1. indium gallium oxide (amorphous, 1 In per 2 Ga), O atom (bonded to 3 Ga at 1.87 to 2.02 Å), non-defective cell, melt-quench realization 6: r2SCAN with semicore states (remark: such values missed their lab check; a learned potential made the glass) quadrupole coupling C_Q of ¹⁷O 5.35 MHz
2. indium gallium oxide (amorphous, 2 In per 1 Ga), O atom (bonded to 2 In and 1 Ga; to 3 In and 1 Ga without the defect; 2.15 Å from the defect) at an O vacancy (charge +2; the missing O was bonded to 2 In and 1 Ga; nearest metals Ga at 2.1 Å, In at 2.3 Å, In at 2.4 Å, In at 3.4 Å and In at 3.6 Å): r2SCAN meta-GGA (remark: such values missed their lab check; a learned potential made the glass) quadrupole coupling C_Q of ¹⁷O 5.31 MHz, field-gradient asymmetry η 0.19
3. amorphous In-Ga-Zn oxide (In:Ga:Zn = 3:2:1), O atom (bonded to 3 In and 1 Zn; 3.88 Å from the defect) at interstitial H (charge +1; as a hydroxyl; nearest metals Ga at 2.5 Å, In at 2.6 Å, Ga at 2.6 Å, In at 2.7 Å and In at 2.8 Å): r2SCAN meta-GGA (remark: such values missed their lab check; a learned potential made the glass) quadrupole coupling C_Q of ¹⁷O 2.72 MHz, field-gradient asymmetry η 0.84
4. amorphous Ga-Zn oxide (Ga:Zn = 5:1), O atom (bonded to 2 Ga and 2 Zn; 2.88 Å from the defect) at interstitial H (charge -1; as H on metal; nearest metals Ga at 1.6 Å, Ga at 2.6 Å, Ga at 2.7 Å, Ga at 2.8 Å and Zn at 2.9 Å): LAK on r2SCAN geometries (remark: such values missed their lab check; a learned potential made the glass; usually not the lowest form at this charge) quadrupole coupling C_Q of ¹⁷O -3.17 MHz
5. indium gallium oxide (amorphous, 1 In per 1 Ga), O atom (bonded to 2 In and 1 Ga; 2.38 Å from the defect) at interstitial H (charge -1; as H on metal; nearest metals Ga at 1.7 Å, In at 1.8 Å, Ga at 2.7 Å, In at 3.1 Å and Ga at 3.3 Å): LAK on r2SCAN geometries (remark: such values missed their lab check; a learned potential made the glass; usually not the lowest form at this charge; includes a lasting rearrangement of the glass) quadrupole coupling C_Q of ¹⁷O 4.50 MHz
6. InGaZnO₄ with an amorphous structure, O atom (bonded to 3 In; 2.58 Å from the defect) at an O vacancy with one H 4.0 Å away (charge -1; as H on metal; the missing O was bonded to 1 In, 1 Ga and 1 Zn; the metals nearest to the vacant site are Ga at 1.4 Å, In at 1.7 Å, Zn at 2.2 Å, Zn at 3.3 Å and In at 3.5 Å): HSE06 on r2SCAN geometries (remark: such values missed their lab check; a learned potential made the glass; metals trap two of the electrons, and in HSE06 such forms are almost never as stable as charge +1) quadrupole coupling C_Q of ¹⁷O 5.63 MHz
7. amorphous In-Ga-Zn oxide (In:Ga:Zn = 1:4:1), O atom (bonded to 3 Ga at 1.88 to 1.94 Å), defect-free, quenched sample 6: LAK on r2SCAN geometries (remark: such values missed their lab check; a learned potential made the glass) quadrupole coupling C_Q of ¹⁷O 4.43 MHz